Crystal & Space group & Theory & Calculated band gap [eV] \\
\hline
CsSb2F7 & C2/c & DFT (r2SCAN) & 4.84 \\
Ca2ZnAsN & P21/m & DFT (r2SCAN) & 1.02 \\
Ba2La2Co4O11 & Pmmm & hybrid DFT (HSE06) & 2.30 \\
Y3Te2Se & C2/m & r²SCAN+rVV10 & 0.00 \\
Zr15ReO32 & P1 & hybrid DFT (HSE06) & 3.17 \\
Ga4GeSb2Te & I-42m & hybrid DFT (HSE06) & 0.83 \\
MgIn2S4 & R-3m & hybrid DFT (HSE06) & 1.97 \\
Bi2(SeO3)3 & Pnma & hybrid DFT (HSE06) & 4.73 \\
aragonite-type SrCO3 & - & hybrid DFT (HSE06) & 6.45 \\
Mg4HgS5 & I4/m & DFT (r2SCAN) & 0.98 \\
zircon-type TaBO4 & - & hybrid DFT (HSE06) & 5.25 \\
Cs24Cr7O24(AsO4) & P1 & DFT (r2SCAN) & 1.35 \\